DFT results

reactant complex of the gas-phase oxidative addition Rh(acac)(cod) + HI → RhH(acac)(cod)I, singlet; acac: acetylacetonate, cod: 1,5-cyclooctadiene by PBE0-D3(BJ)//ωB97X-D3(BJ) (remark: not checked against measurements) → ΔH_298 with respect to the isolated reactants -46.7 kJ/mol
N2O on an amorphous SiO2 film surface with [OH] = 4.1 nm⁻², coverage 0.69 × 10¹⁴ cm⁻², molecular state by r²SCAN+rVV10 (remark: one small patch, and a learned potential made the glass; the surface is metastable, as it has a lower form) → net Bader charge of the adsorbate 0.01 e, adsorbate-induced shift of the vacuum level 0.00 eV
BuPO3H2 adsorbed on Mo(110), with half a layer of O in threefold hollows (2×1), coverage 0.55 per nm², reacted: split into C4H10PO3 (on Mo) and H (on O), 1 O-H bond opened by rev-vdW-DF2 (remark: not checked against measurements; other products may be lower) → adsorption energy with surface reaction, referenced to the gas-phase molecule (exothermic negative) -2.42 eV
the gas-phase reaction Zr(NMe2)3(OMe) → Zr(NMe2)3 + OMe by a collision-limit estimate on ωB97M(2)//PBE0-D3(BJ) (remark: not checked against measurements) → log10 of an upper bound on the high-pressure rate constant in s⁻¹ at 200 °C -35.1, log10 of an upper bound on the high-pressure rate constant in s⁻¹ at 300 °C -25.7, log10 of an upper bound on the high-pressure rate constant in s⁻¹ at 400 °C -19.1
formation of Ni(SiH3)2(CO)3 from Ni(CO)3 and Si2H6 by gas-phase oxidative addition by CCSD(T)//ωB97X-D3(BJ) (remark: the same calculation in ωB97M-V missed its lab check on transition metals' reaction enthalpies; the bond is only partly broken in the product) → enthalpy of reaction at 298 K -38.3 kJ/mol
0°-aligned PtSe2-on-GaSe heterobilayer in the AbbA CaB registry, bottom-up stacking notation, uppercase anions, strained into a commensurate 1×1 cell by LDA (remark: not checked against measurements) → E_VBM − E_vac (top side) -5.520 eV, conduction-band minimum (CBM) measured from the upper-surface vacuum level -4.489 eV
Ti substituting for In, with H added, near the a-Al2O3/a-In3GaZn2O8 interface, 2.3 angstroms inside the In3GaZn2O8 (amorphous) from interface 1 by HISS (remark: one site in one model; not checked against measurements) → H binding energy with E_F at the valence band edge of a-In3GaZn2O8 (free-atom reference, positive = bound) 5.82 eV, E_b(H) at E_F = midgap of a-In3GaZn2O8 (vs. free H atom, E_b > 0 means bound) 4.22 eV, H binding energy with E_F at the conduction band edge of a-In3GaZn2O8 (free-atom reference, positive = bound) 2.63 eV
gas-phase dissociative ionization e⁻ + LaMe2(OH) → LaMe(OH) + CH3⁺ + 2 e⁻ by ωB97M-V//ωB97X-D3(BJ) (remark: not checked against measurements) → thermodynamic threshold (T = 0 K) 12.44 eV
gas-phase negative ion formation via e⁻ + CF3CF2CHF2 → CF3CF2CHF⁻ + F, parent molecule: 1,1,1,2,2,3,3-heptafluoropropane by r²SCAN-D4//ωB97X-D3(BJ) (remark: not checked against measurements) → thermodynamic threshold (T = 0 K) 3.25 eV
I2 adsorbed on Si-terminated NiSi2(111) by rev-vdW-DF2 → shortest adsorbate-to-substrate I–Si bond distance 2.70 Å, shortest adsorbate-to-substrate I–Ni bond distance 3.02 Å, I–I bond length in the adsorbate 2.94 Å
H interstitial at the coincidence interface between tetragonal MoSi2(110) and Ta-terminated TaN(0001) (WC structure), one solute atom per 0.71 nm², with TaN strained 2.8% and 2.5% to fit a 4:9 surface-cell match at 0.1° rotation by PBEsol (remark: the same calculation in r2SCAN missed its lab check; an idealized interface, with no sites tried inside the TaN; the conductor would break within itself first) → Rice-Wang change in work of separation per solute atom, solute on the MoSi2 fracture surface (negative if embrittling) -0.36 eV
the product complex of the gas-phase ligand exchange Pt(CH3)2(CO)2 + BH3 → PtH(CH3)(CO)2 + BH2CH3, singlet by ωB97X-D3(BJ) → distance between the Pt and C atoms whose bond is broken in the reaction 3.47 Å, Pt–C Mayer BO (bond cleaved in the reaction) 0.00, distance between the B and H atoms whose bond is broken in the reaction 1.31 Å, B–H Mayer BO (bond cleaved in the reaction) 0.62, d(Pt–H) for the bond formed by the reaction 1.87 Å, MBO of the Pt–H bond that forms in the reaction 0.31
a Si dangling bond (backed by three C) with added H near the interface of SiO2 on the polar faces of 4H-SiC (model 2), 0.8 Å into the 4H-SiC from interface 1, the Si face, (0001), of 4H-SiC against SiO2 by HSE06 (remark: one site in one model; a lower structure may be missing; this method missed its lab check) → passivation reaction energy referenced to H2 molecules, with the Fermi level at midgap of 4H-SiC (negative = exothermic) -1.27 eV
gaseous Sb(NMe2)3, name: tris(dimethylamido)antimony by ωB97X-D3(BJ) → Hirshfeld charge of the antimony atom 0.45 e, sum of Hirshfeld atomic charges within each NMe2 ligand -0.15 e
CF2 adsorbed on amorphous HfO2 (F: 6.7 nm⁻²), coverage 0.84 × 10¹⁴ cm⁻², molecular state by r²SCAN+rVV10 (remark: one small patch, and a learned potential made the glass; the surface is metastable, as it has a lower form; at best metastable, as a reacted form is lower in r2SCAN+rVV10; a bond of the surface opens) → shortest C(adsorbate)-Hf(surface) bond length 2.29 Å, shortest C(adsorbate)-O(surface) bond length 1.42 Å, largest Δr(C–F) upon adsorption 0.082 Å
amorphous 3:1:2 indium-gallium-zinc oxide, O atom (bonded to 2 In and 1 Zn at 1.97 to 2.11 Å), sample 7, generated by quenching, no defect introduced by r²SCAN with semicore states (remark: such values missed their lab check; a learned potential made the glass) → ¹⁷O quadrupole coupling constant (C_Q) 4.41 MHz
electron-impact ion-pair formation from gas-phase SOF giving SO⁺ and F⁻ by PBE0-D3(BJ)//ωB97X-D3(BJ) (remark: not checked against measurements) → thermodynamic threshold (T = 0 K) 10.93 eV
gaseous InCl3(CO), name: carbonyltrichloroindium by binary-encounter-Bethe (BEB) theory on Hartree-Fock orbitals with an ωB97M-V threshold (remark: not checked against measurements) → total ionisation cross section σ_ion for 12 eV electrons 0.128 Å², total ionisation cross section σ_ion for 15 eV electrons 1.81 Å², total ionisation cross section σ_ion for 20 eV electrons 5.22 Å², total ionisation cross section σ_ion for 30 eV electrons 9.91 Å², total ionisation cross section σ_ion for 50 eV electrons 14.0 Å², total ionisation cross section σ_ion for 70 eV electrons 15.0 Å²
attack of HCl(aq) that breaks the Si–N bond of SiF3-NHSiH3 (a cluster representing silicon nitride), 3 additional explicit water molecules, 1 M preassociated etchant, associative pathway by ωB97M-V/C-PCM//B3LYP-D4 (remark: this method missed its lab check; ωB97M-V's Si-N barriers are far below those from measured etch rates) → activation free energy at 25 °C (largest rise from the reactants or any earlier minimum, on or off the pathway) 72.1 kJ/mol, log10 of the pseudo-first-order Eyring rate constant per bond in s⁻¹ at 25 °C and 1 mol/L preassociated etchant 0.2
wurtzite GaN (P63mc), interstitial Rh, net spin 1 μB at charge 0 and 0 μB at charge -1, in a metastable form at charge 0 by r2SCAN (remark: from an extrapolated curve; such barriers missed their lab check, and real ones can be far lower) → classical barrier for hole capture at charge state -1 (configuration-coordinate diagram) 1.07 eV
vacancy-compensated Fe-doped HfO2 in the antipolar Pbca structure, 18.8% Fe on cation sites, 4.69% V_O on O sites, fully relaxed, single Hf26Fe6O61 SQS by HSE06 on r²SCAN+rVV10 geometries (remark: not checked against measurements) → highest occupied energy level vs. that of the polar Pca2_1 polymorph, aligned on the anions 0.11 eV, ΔE_C relative to the polar Pca21 phase (aligned at the anions) 0.14 eV
gaseous CoF(CO), name: carbonylfluorocobalt by ωB97M-V without VV10//ωB97X-D3(BJ) (remark: not checked against measurements) → mean static electronic polarizability volume α′ 6.24 Å³
dangling bond on a silicon atom with two Si and one O nearest neighbors, in the vicinity of the HfO2/Si(001) interface, 0.6 Å into the Si from interface 2, the lower (001) face of Si against HfO2, total charge 0, reaction: Si-H + H′2 → Si-H′ + HH′ by r2SCAN (remark: one path at one site in one model; the reactants have a lower arrangement; the products have a lower arrangement; the same calculation in HSE06 missed its lab check) → reaction energy (negative = exothermic) 0.32 eV
reaction cyclo[CH(O)CHCHCHCH]* → (Cp)* + O* on Rh(111) precovered with 9.9 O per nm², supercell area of 1.01 nm² by harmonic transition-state theory on RPBE//rev-vdW-DF2 (remark: the layer rearranges into a higher form than its reference, and a lower one may exist; the search may have missed a lower arrangement of the layer) → 200 °C forward rate constant, log10(k/s⁻¹) 1.0, 300 °C forward rate constant, log10(k/s⁻¹) 3.3, 400 °C forward rate constant, log10(k/s⁻¹) 4.9, 300 °C reverse rate constant per site at unit coverages, log10(k/s⁻¹) 2.0